Simulation summary

Cu4Zn2Si2TeSe7 (P1, triclinic) by PBEsol (remark: doubtful: the gap is so narrow that the bands may be inverted) -> hole mass (harmonic mean over directions) 0.198 m_e
RbLiPdF6 (P312, trigonal) by PET-MAD-S 1.6 (machine-learned potential) -> elastic constant C44 14.45 GPa, Poisson's ratio (Hill average) 0.296, longitudinal speed of sound in a polycrystal 3.625 km/s, transverse speed of sound in a polycrystal 1.950 km/s, elastic Debye temperature 256.3 K
BaSrCa2Sb2O (I4mm, tetragonal), (100) surface, 4.8 Å thin film by HISS -> calculated band gap 1.2 eV
TlCuHfS3 (Cmcm, orthorhombic), N incorporated on the S sublattice (3-fold site), 1 out of 18 by PBEsol -> substitution energy 1.8 eV
Sr4Cu4BiSb3 (Imm2, orthorhombic) by PET-OMat-S (machine-learned potential) -> transverse speed of sound in a polycrystal 2.232 km/s, elastic Debye temperature 245.6 K
CsCNSe (Pnma, orthorhombic), (010) surface, 9.5 Å thin film by WC (remark: doubtful: it includes the strain energy of another functional's geometry) -> surface energy 0.1 J/m²
Sc3GeS2, (001)-oriented film, ≈11-Å-thick layer, film plane {110} in the underlying cubic frame, outermost Sc exchanged for Ga by PBEsol -> work function 5.0 eV
Cd2Hg3Zn3Te8 (P-4, tetragonal) by HSE06 -> calculated widest gap near the Fermi level 1.014 eV, calculated gap between filled and empty levels 1.014 eV
Ni4AgAl5 (P4/mmm, tetragonal) by HSE06 (remark: doubtful: it includes the strain energy of another functional's geometry) -> energy of formation -0.6 eV per atom
Mn2CrGeN (I4/mcm, tetragonal), (100) surface, 7.8 Å thin film by HSE06 (remark: doubtful) -> work function 3.3 eV
platinum digermanide (PtGe2) (Pnnm, orthorhombic), (110) surface, 16.9 Å thin film by r2SCAN+SOC (remark: doubtful: it includes the strain energy of another functional's geometry) -> surface energy 1.0 J/m²
Pt3Pd (P63/mmc, hexagonal), (10-10) surface, 9.4 Å thin film by HSE06 (remark: doubtful: it includes the strain energy of another functional's geometry) -> surface energy 1.2 J/m²
NbNiSn (F-43m, cubic), (110) surface, 8.4 Å thin film by PBEsol -> surface energy 1.6 J/m²
Mg4SnSiO8 (C2/m) by AM05 -> calculated widest gap near the Fermi level 3.286 eV, calculated gap between filled and empty levels 3.286 eV
Cs2NbCl4I2 (I4/mmm, tetragonal), (100) surface, 11.6 Å thin film by r2SCAN+SOC -> density of states within about 0.2 eV of the Fermi level 1.050 states/eV per atom
Sc3TiIr4 (P4/mmm), (110) surface, 6.6 Å film by HISS (remark: doubtful: it includes the strain energy of another functional's geometry) -> surface energy 2.3 J/m²
LiFePO4 (Cmcm), neutral O vacancy (3-fold site), 28-atom cell by PBEsol -> net spin moment of the cell 16 μB, largest spin moment on one atom 3.495 μB
Sc2SnN (R-3m) by PBEsol -> volume 17 Å³ per atom
YPdNiIn, (110)-oriented film, slab thickness of about 9 Å by HSE06 -> work function 3.4 eV
Nb2W2S7Te (P1, triclinic), neutral Nb vacancy (4-fold site), 24-atom host supercell by optB86b-vdW -> density of states within about 0.4 eV of the Fermi level 0.393 states/eV per atom
1T-PdSe2 (P-3m1), sheet, 1 layer by r2SCAN+rVV10 -> ionization potential 5.7 eV
Ba6HfO8 (Fm-3m, cubic), Ca incorporated on the Ba sublattice, 1 out of 12 by r2SCAN -> lattice constant a 10.69 Å, mean distance from the doped site to its 6 nearest neighbours 2.621 Å, change in volume per atom -1.805 %
RhCoP (P4/nmm, tetragonal), (100) surface, 3.5 Å thin film by r2SCAN+rVV10 -> net moment 0.4 μB per atom
Zn2BiVO6 (P-1, triclinic), P incorporated on the O sublattice (site 1 of 6), 1 out of 24 by LDA (remark: doubtful: it includes the strain energy of another functional's geometry) -> substitution energy 6.3 eV